At the PBEsol level, Mn2Fe3Pd2 (space group I4mm, #107) shows a mass density of 9.626 g/cm3, a mean nearest-neighbour (NN) spacing of 2.458 Å, an a-axis length of 2.769 Å, a c lattice constant of 22.07 Å and an average of the 12 shortest interatomic distances from the Pd site of 2.722 Å.

At the PET-OMat-S+D3(BJ) (machine-learned potential) level, SrPtCl6 (space group R-3m, #166) (remark: without LO-TO splitting) shows a highest Γ-point phonon frequency of 347 cm^-1.

According to GLLB-SC, CsRb2CdF5 (space group Immm, #71) has a theoretical Eg of 8.12 eV.

According to MS0, ZrTaNbReS8 (space group Cm) has a theoretical Eg of 0.00 eV.

According to MACE-MPA-0 (machine-learned potential), CeYAu4In2 (space group P4/mmm, #123) (remark: without LO-TO splitting) has a highest Γ-point phonon frequency of 128 cm^-1.

At the PBEsol level, EuSrTi2O6 (space group I-42m, #121) (under 4 GPa pressure) shows a cell volume per atom of 11.4 Å3/atom.

At the r²SCAN level, Ca4Sn2S3O5 (space group Pm, #6) (+1% biaxial strain in (001), no Poisson relaxation) (remark: doubtful) shows a harmonic mean of the directional hole effective masses of 0.876 m_0.

According to PBEsol, La3CuTiS7 (space group P6_3, #173) has an elastic tensor component C33 of 91.51 GPa, an elastic tensor component C44 of 30.91 GPa, a Poisson's ratio (Voigt–Reuss–Hill average) of 0.298, a longitudinal wave velocity of the polycrystalline aggregate of 4.763 km/s, a S-wave velocity of the polycrystalline material of 2.553 km/s and a θD from the mean sound velocity of 302.8 K.

At the PBEsol level, YAgSe2 (space group C2/m, #12) shows a harmonic mean of the directional hole effective masses of 0.323 m_0, a VRH shear modulus G of 19.89 GPa, an E_VRH of 52.33 GPa, a Poisson's ratio (Voigt–Reuss–Hill average) of 0.316 and a longitudinal wave velocity of the polycrystalline aggregate of 3.527 km/s.

According to PBEsol, Ge2Si2C (space group Imm2, #44) (under 12 GPa pressure) (remark: doubtful: the k-mesh, or the interpolation on it, may be too coarse) has a DOS within ~0.2 eV of EF of 0.120 states/eV per atom.

According to r²SCAN, KBiSSe (space group R3m, #160) (R3m configuration, 50% heteroatomic pairs) has a cell volume per atom of 28.9 Å3/atom.

According to r²SCAN, barium metaniobate (space group Pmma, #51) ((010) biaxial strain, ε = -1.6%) has a longest Ba–X distance (X = first-shell neighbor) of 2.800 Å and a lattice strain perpendicular to the (010) planes of 0.404 %.